r2SCAN meta-GGA predicts that Ti7BiGa4N4 [P-6m2] (middle pair) has a shortest Bi–Bi distance of 3.219 Å.
DFT (PBEsol) gives Rh₉BiP₅ [P2, No. 3] (far configuration) a shortest Bi–Bi distance of 4.920 Å.
r2SCAN meta-GGA gives In₈BiAs₉ [Cm, No. 8] (middle impurity pair) a shortest Bi–Bi distance of 6.134 Å.
r2SCAN meta-GGA gives Sr₃Ca₁₅Bi₂Te₁₆ [P1, No. 1] (far configuration) a shortest Bi–Bi distance of 7.821 Å.